{"compound": "p(2×2)-reconstructed clean Si(100) with buckled dimers", "system": "one impact of a neutral 25 eV Cl atom, normal incidence, aimed 0.1 Å from the topmost Si atom, impact parameters 0.10 Å to top-layer Si and 1.82 Å to Si lying 1.4 Å below the top, slab temperature 0 K, depth measured from the topmost host atom (negative above it)", "method": "r²SCAN molecular dynamics", "remark": "one trajectory, not a mean", "nearest-neighbor distance of the projectile at t = 0.8 fs [Å]": 3.77, "nearest-neighbor distance of the projectile at t = 6.1 fs [Å]": 3.14, "nearest-neighbor distance of the projectile at t = 11.3 fs [Å]": 2.50, "nearest-neighbor distance of the projectile at t = 16.4 fs [Å]": 1.86, "nearest-neighbor distance of the projectile at t = 22.2 fs [Å]": 1.39, "nearest-neighbor distance of the projectile at t = 23.3 fs [Å]": 1.42}
{"compound": "clean Pt(111)", "system": "one impact of a neutral 6.8 eV Xe atom, target at 0 K, bombarded at 45° to the normal, line of incidence 1.17 and 1.94 Å from two Pt atoms in the top surface plane, depth zero at the highest host atom, negative on the vacuum side", "method": "r²SCAN molecular dynamics", "remark": "one trajectory, not a mean", "nearest-neighbor distance of the projectile at t = 1.3 fs [Å]": 4.46, "nearest-neighbor distance of the projectile at t = 24 fs [Å]": 3.98, "nearest-neighbor distance of the projectile at t = 44.4 fs [Å]": 3.51, "nearest-neighbor distance of the projectile at t = 64.9 fs [Å]": 3.10, "nearest-neighbor distance of the projectile at t = 85.9 fs [Å]": 2.71, "nearest-neighbor distance of the projectile at t = 108.7 fs [Å]": 2.23}
{"compound": "fluorinated (-111) facet of m-HfO2 carrying 18.3 F per nm²", "system": "one impact of a neutral 35 eV Ar atom, incident along the normal, aimed at a point 0.1 Å from the middle of the widest gap between the top atoms, on a line that passes 1.73 Å from F 1.0 Å above the top and 1.85 Å from F 0.3 Å above the top, slab at 0 K, depths below the host's highest atom, negative above it", "method": "r²SCAN molecular dynamics", "remark": "one trajectory, not a mean", "nearest-neighbor distance of the projectile at t = 1 fs [Å]": 3.41, "nearest-neighbor distance of the projectile at t = 6 fs [Å]": 2.87, "nearest-neighbor distance of the projectile at t = 11 fs [Å]": 2.39, "nearest-neighbor distance of the projectile at t = 16.1 fs [Å]": 2.04, "nearest-neighbor distance of the projectile at t = 21.5 fs [Å]": 1.84, "nearest-neighbor distance of the projectile at t = 26.7 fs [Å]": 1.53}
{"compound": "graphite (0001)", "system": "one impact of a neutral 5 eV Ar atom, target at 0 K, bombarded at 45° to the normal, line of incidence 1.47 and 0.92 Å from two C atoms in the top surface plane, depth zero at the highest host atom, negative on the vacuum side", "method": "r²SCAN molecular dynamics", "remark": "one trajectory, not a mean", "nearest-neighbor distance of the projectile at t = 80.6 fs [Å]": 2.85, "nearest-neighbor distance of the projectile at t = 98.8 fs [Å]": 3.06, "nearest-neighbor distance of the projectile at t = 117 fs [Å]": 3.29, "nearest-neighbor distance of the projectile at t = 135.2 fs [Å]": 3.51, "nearest-neighbor distance of the projectile at t = 153.3 fs [Å]": 3.79}
{"compound": "clean Cu(111)", "system": "one impact of a neutral 50 eV Ar atom, θ = 0° from the surface normal, impact parameters b_1 = 0.71 Å and b_2 = 1.90 Å (both top-layer Cu), T_slab = 0 K, depth = 0 at the topmost host atom, negative above", "method": "r²SCAN molecular dynamics", "remark": "one trajectory, not a mean", "nearest-neighbor distance of the projectile at t = 24.3 fs [Å]": 1.48, "nearest-neighbor distance of the projectile at t = 33.5 fs [Å]": 1.59, "nearest-neighbor distance of the projectile at t = 62.9 fs [Å]": 2.52, "nearest-neighbor distance of the projectile at t = 77.8 fs [Å]": 2.81, "nearest-neighbor distance of the projectile at t = 91.1 fs [Å]": 3.20, "nearest-neighbor distance of the projectile at t = 117.7 fs [Å]": 4.18}
{"compound": "rearranged form of amorphous Si3N4 with NH2 and NH", "system": "one impact of a neutral 25 eV Ar atom, incident along the normal, on a line that passes 1.12 Å from N 4.2 Å below the top and 0.41 Å from Si 5.2 Å below the top, slab at 0 K, depths below the host's highest atom, negative above it", "method": "r²SCAN molecular dynamics", "remark": "one trajectory, not a mean; a learned potential made the glass", "nearest-neighbor distance of the projectile at t = 37.5 fs [Å]": 1.89, "nearest-neighbor distance of the projectile at t = 41.9 fs [Å]": 1.86, "nearest-neighbor distance of the projectile at t = 71.9 fs [Å]": 2.23, "nearest-neighbor distance of the projectile at t = 127.4 fs [Å]": 1.99, "nearest-neighbor distance of the projectile at t = 184.4 fs [Å]": 2.17, "nearest-neighbor distance of the projectile at t = 233.9 fs [Å]": 3.13}
{"compound": "clean W(100)", "system": "one impact of a neutral 8 eV He atom, incidence along the surface normal, impact parameter 0.42 Å with respect to first-layer W and 1.76 Å with respect to W at 1.5 Å depth, surface temperature 0 K, depth counted downward from the top host atom", "method": "r²SCAN molecular dynamics", "remark": "one trajectory, not a mean", "nearest-neighbor distance of the projectile at t = 20.2 fs [Å]": 2.15, "nearest-neighbor distance of the projectile at t = 23.7 fs [Å]": 2.72, "nearest-neighbor distance of the projectile at t = 27.1 fs [Å]": 3.06, "nearest-neighbor distance of the projectile at t = 30.6 fs [Å]": 3.50, "nearest-neighbor distance of the projectile at t = 34 fs [Å]": 3.99}
{"compound": "Mo(110), with half a layer of O in threefold hollows (2×1)", "system": "one impact of a neutral 25 eV Ar atom, target at 0 K, bombarded at normal incidence, line of incidence 0.72 Å from O (1.1 Å above the surface) and 0.97 Å from Mo (0.1 Å deep), depth zero at the highest host atom, negative on the vacuum side", "method": "r²SCAN molecular dynamics", "remark": "one trajectory, not a mean", "nearest-neighbor distance of the projectile at t = 1.2 fs [Å]": 3.30, "nearest-neighbor distance of the projectile at t = 7.1 fs [Å]": 2.67, "nearest-neighbor distance of the projectile at t = 13.1 fs [Å]": 2.07, "nearest-neighbor distance of the projectile at t = 19.5 fs [Å]": 1.66, "nearest-neighbor distance of the projectile at t = 29.1 fs [Å]": 1.93, "nearest-neighbor distance of the projectile at t = 36.9 fs [Å]": 1.80}
{"compound": "bare Ru(0001)", "system": "one impact of a neutral 5 eV F atom, incident along the normal, aimed at a point 0.1 Å from the highest Ru atom, on a line that passes 0.10 Å from Ru at the top and 1.48 Å from Ru 2.0 Å below the top, slab at 0 K, depths below the host's highest atom, negative above it", "method": "r²SCAN molecular dynamics", "remark": "one trajectory, not a mean", "nearest-neighbor distance of the projectile at t = 1.1 fs [Å]": 2.96, "nearest-neighbor distance of the projectile at t = 8.3 fs [Å]": 2.32, "nearest-neighbor distance of the projectile at t = 15 fs [Å]": 1.68, "nearest-neighbor distance of the projectile at t = 20.7 fs [Å]": 1.39, "nearest-neighbor distance of the projectile at t = 27.4 fs [Å]": 1.88, "nearest-neighbor distance of the projectile at t = 36.7 fs [Å]": 2.73}
{"compound": "rearranged form of amorphous SiO2 with F", "system": "one impact of a neutral 50 eV Ar atom, incident along the normal, aimed at a point 0.1 Å from the middle of the widest gap between the top atoms, on a line that passes 1.84 Å from F 0.5 Å below the top and 1.56 Å from O 1.2 Å below the top, slab at 0 K, depths below the host's highest atom, negative above it", "method": "r²SCAN molecular dynamics", "remark": "one trajectory, not a mean; a learned potential made the glass", "nearest-neighbor distance of the projectile at t = 254.1 fs [Å]": 2.36}